First-principles data

crystal; case; functional; closest bonding distance of adsorbate N to surface Ir [angstrom]
N atom adsorbed on the clean Ir(111) surface; surface coverage 0.98 /nm²; RPBE; 1.96